Computed values

| formula | symmetry | functional | formation energy from the elements [eV atom⁻¹] |
|---|---|---|---|
| BiSbTe₂ | P3m1 | PBE+D3(BJ) | -0.12 |